Simulation summary

ZrFeOs2B2 (space group Cmmm) by WC (remark: doubtful: it includes the strain energy of another functional's geometry) -> ΔE_mix vs. P6/mmm ZrFe₃B₂ and P6/mmm ZrOs₃B₂ -9.361 meV atom⁻¹
ZrFe₂OsB₂ (space group Cmmm, no. 65) by MS-B86bl (remark: doubtful: the cell and its end members may not have kept one structure) -> ΔE_mix vs. P6/mmm ZrFe₃B₂ and P6/mmm ZrOs₃B₂ -26.46 meV atom⁻¹